First-principles data

When Nb1 Se7 Te1 W3 (P3m1) (uniaxial strain ε = -3% along [1-100]) is calculated with r2SCAN+D3(BJ), the atomic volume is 21.1 Å3/atom. We ran HSE12s on Ca1 Cd1 Cu4 Mg4 (P-1) and found that its atomic volume is 19.9 Å3/atom. When Cu1 Ni2 Sc3 (P-3m1) (-0.8% equibiaxial strain in (0001)) is calculated with HISS, the atomic volume is 16.1 Å3/atom. We ran r2SCAN on Ag1 Cu4 Pd1 Sn2 (Pmm2) and found that its atomic volume is 15.2 Å3/atom.